{"formula": "Ba2NaReO6", "sg": "Fm-3m", "xc": "PBE", "D_calc [g/cm^3]": 6.526, "average nearest-neighbor distance [Å]": 2.155, "cell parameter a [Å]": 8.388, "mean Re-site bond distance (CN = 6) [Å]": 1.902, "experimental value": "a = 8.278 Å (ordered perovskite)"}